Simulation summary

## β-Si3N4(0001) with 6.0 NH2 and 6.0 NH per nm², surface N atom (bonded to H and Si, and to Hf of the adsorbate; level with the adsorbate-free surface's top heavy atom) beside the adsorbed product of the step N-H* + N-HfCl3* → (N)2HfCl2* + HCl (earlier: HfCl4 binds at N-H and loses Cl as HCl), coverage 0.67 per nm²
HSE06 ΔSCF on r²SCAN+rVV10 geometries results
remark: its lab check passed, but had no case like this; the product may have lower forms
N 1s XPS peak position on a binding-energy scale zeroed at the adsorbate-free surface's vacuum level and calibrated with one measured line: 400.82 eV
N 1s binding energy shift relative to the substrate peak: 0.39 eV

## (101) surface of α-cristobalite SiO₂ with a single-silanol density of 4.9 nm⁻², N atom (in C6H19N3OTa; bonded to 2 C and Ta; N-C 1.45 to 1.46 Å, N-Ta 2.00 Å) of the adsorbed product of the step O-Ta(NMe2)4* + H2O → O-Ta(NMe2)3(OH)* + HNMe2 (earlier: Ta(NMe2)5 binds at O-H and loses NMe2 as HNMe2), surface coverage 0.61 nm⁻²
r²SCAN ΔSCF on r²SCAN+rVV10 geometries results
remark: its lab check passed, but had no case like this; the product may have lower forms
N 1s XPS peak position on a binding-energy scale zeroed at the adsorbate-free surface's vacuum level and calibrated with one measured line: 403.60 eV